First-principles data

Calculations on Ti₂Ga₃ (space group P4/m, #83) with r²SCAN yield a n(Ti 3d) per atom summed over filled states of 3.0, an occupied Ti 3d band center relative to the Fermi level of -1.57 eV, a n(Ga 4s) per atom summed over filled states of 1.1, an occupied Ga 4s band center relative to the Fermi level of -6.77 eV, a n(Ga 4p) per atom summed over filled states of 2.3 and an occupied Ga 4p band center relative to the Fermi level of -3.57 eV.

With r²SCAN+rVV10, we obtain for C12H12CdN10O2 (space group P21/c) a hole mass 15° off the bc-plane normal of 1.9 m0 and a hole effective mass along the b axis of 2.9 m0.

With r²SCAN+rVV10, we obtain for C₃H₇NO (space group P1̄, #2) a hole effective mass at 8° from the b axis of 1.9 m0 and a hole mass 8° off the bc-plane normal of 9.2 m0.

Calculations on MnCuAu₂ (space group I4/mmm, #139) with r²SCAN yield a DOS(E_F) (with SOC) of 0.32 per eV per atom.

Calculations on V₃WMo₄ (space group P4/mmm, #123) with r²SCAN yield a C11 of 373 GPa, a C12 of 224 GPa, a C13 of 160 GPa, a C33 of 445 GPa, a C44 of 72.1 GPa and a C66 of 142 GPa.

With r²SCAN, we obtain for Ba₂Pd₃Zn (space group Pmm2, #25) a g(E_F) of 0.40 per eV per atom.

With r²SCAN+rVV10, we obtain for C₁₀H₁₈Cu₂N₄O₁₀ (space group P1̄, #2) a modulus of rigidity (G) of 9.8 GPa, an E-modulus of 26.2 GPa, a Poisson's ratio σ of 0.33, a density of 2.05 g/cm³, a bulk modulus of 23.6 GPa and a universal anisotropy of 6.0.

With r²SCAN+U, we obtain for CsLiPuCl5 (space group C2/c) a Bader volume averaged over Cs sites of 39.4 Å^3, a Bader volume averaged over Li sites of 3.9 Å^3, a Bader volume averaged over Pu sites of 20.5 Å^3 and a Bader volume averaged over Cl sites of 37.3 Å^3.

Calculations on PdAu₂Zn₄ (space group Cmmm, #65) with r²SCAN (remark: metallic, and in good metals electrons carry most of the heat) yield a K/μ of 3.76, a longitudinal wave speed c_L of 3.83 km s⁻¹, a transverse wave speed c_T of 1.70 km s⁻¹, a Debye-averaged speed of sound of 1.92 km s⁻¹, a Debye characteristic temperature of 225 K and a minimum lattice thermal conductivity of 0.63 W/mK.

With r²SCAN+rVV10, we obtain for K₃Pb₂CeSe₆ (space group C2/m, #12) an atomic volume of 30.4 Å^3/atom.

With r²SCAN, we obtain for Cs₂HfMo₃O₁₂ (space group C2/c, #15) a hole effective mass along the b axis of 5.8 m0 and a hole effective mass along the c axis of 12 m0.

With r²SCAN, we obtain for Y6TeSe2S3 (space group C2/m) a V_zz at the Te nucleus of 3.97 ×10²¹ V/m², a quadrupole asymmetry parameter for tellurium of 0.81, a V_zz at the Se nucleus of 3.04 ×10²¹ V/m² and a quadrupole asymmetry parameter for selenium of 0.35.

With r²SCAN, we obtain for Sc₂ZrCo₄Ge₄ (space group Immm, #71) an unscreened plasma frequency of 1.53 eV, an RMS Fermi velocity of 1.60 ×10⁵ m/s, a figure of merit ρ_0λ of 36.5 ×10⁻¹⁶ Ω m², a minimum plasma frequency of 1.43 eV, a maximum plasma energy ħω_p of 1.69 eV and a product of resistivity and electron mean free path along the most favourable axis of 31.2 ×10⁻¹⁶ Ω m².

With r²SCAN, we obtain for Y2CoGe2 (space group C2/m) a saturation magnetisation μ_0M_s of 0.057 T and a spin polarization P at the Fermi energy of -59 %.

Calculations on TbCu₄Ag (space group F4̄3m, #216) with r²SCAN yield an interband ε_2 at 0.5 eV of 165, an interband ε_2 at 0.75 eV of 54, an interband ε_2 at 1 eV of 23, an interband ε_2 at 1.25 eV of 9.2, an interband ε_2 at 1.5 eV of 10 and an interband ε_2 at 2 eV of 21.

Calculations on TlCr₂OsO₈ (space group Cmmm, #65) with r²SCAN+U yield a DOS(E_F) (with SOC) of 0.25 per eV per atom.

With r²SCAN, we obtain for Gd₃MnAlS₇ (space group P6₃, #173) a Bader volume averaged over Gd sites of 16.7 Å^3, a Bader volume averaged over Mn sites of 10.7 Å^3, a Bader volume averaged over Al sites of 4.9 Å^3 and a Bader volume averaged over S sites of 26.9 Å^3.

With r²SCAN+U+rVV10, we obtain for MnPaBr₆ (space group R3̄, #148) an unsigned on-site spin magnetic moment (Mn, w/ SOC) of 4.55 μB, an unsigned on-site spin magnetic moment (Pa, w/ SOC) of 0.94 μB and a spin contribution to the total magnetic moment with SOC of 5.93 μB per formula unit.

With HSE, we obtain for NaSr₂PuTe₄ (space group P2/m, #10) a computed smallest direct gap of 1.63 eV.

With r²SCAN, we obtain for Ag2PdCr2S6 (space group C2/m) a m_e* (12° from [001]) of 0.97 m0, a CB effective mass m_e* at 12° from the a* direction of 1.3 m0 and a b-axis electron effective mass of 3.0 m0.

Calculations on Ca₃Zn₉Al₂ (space group Immm, #71) with r²SCAN yield a C44 of 40.5 GPa, a C55 of 35.3 GPa and a C66 of 48.6 GPa.

Calculations on Ca₂AgGa₄Al₃ (space group P4̄m2, #115) with r²SCAN yield an interband ε_2 at 0.5 eV of 24, an interband ε_2 at 0.75 eV of 29, an interband ε_2 at 1 eV of 26, an interband ε_2 at 1.25 eV of 27, an interband ε_2 at 1.5 eV of 32 and an interband ε_2 at 2 eV of 21.

Calculations on ordered Sr₀.₅Ca₀.₅AgSb (space group P3̄m1, #164) with r²SCAN+rVV10 yield a computed smallest direct gap of 0.58 eV and a computed E_g^SOC of 0.00 eV.

Calculations on Ta4AlP (space group P4/mcc) with r²SCAN yield a ρ × λ (worst axis) of 29.1 ×10⁻¹⁶ Ω m².

With r²SCAN, we obtain for ZnTi5N6 (space group C2/m) a zinc 3d density of states at the Fermi energy per eV per zinc atom of 0.008, a titanium 3d density of states at the Fermi energy per eV per titanium atom of 0.71 and a nitrogen 2p density of states at the Fermi energy per eV per nitrogen atom of 0.10.

With r²SCAN+U, we obtain for ZnCoGeO₄ (space group P4₁22, #91) a m_h* (ab plane) of 26 m0 and a hole effective mass along the c axis of 37 m0.

With r²SCAN, we obtain for Hf4MnRu3 (space group P4/mmm) a g(E_F) of 0.42 per eV per atom.

With r²SCAN, we obtain for ScAgIn (space group P6₃/mmc, #194) a Sc atomic magnetic moment μ(Sc) of 0.27 μB.

With r²SCAN, we obtain for BaPd₂In₉ (space group P6/mmm, #191) a modulus of rigidity (G) of 5.8 GPa, an E-modulus of 16.9 GPa, a Poisson's ratio σ of 0.45, a density of 7.47 g/cm³, a bulk modulus of 52.7 GPa and a universal anisotropy of 19.

Calculations on Sr₂Bi₂O₅ (space group Pnma, #62) with r²SCAN yield an electron density-of-states effective mass of 1.8 m0, a N_C (300 K) of 6e+19 per cm³, an energy separation to the next conduction band of 0.00 eV, a hole eff. mass of 1.3 m0, a DOS effective mass m*_DOS (holes) of 3.3 m0 and a N_v at room temperature of 1.5e+20 per cm³.

With r²SCAN+rVV10, we obtain for Pa₆NCl₁₅ (space group Im3̄m, #229) a net magnetization of 0.18 μB per atom.

With r²SCAN, we obtain for Mg5Ag2 (space group C2/c) a formation energy per atom of -0.11 eV atom⁻¹.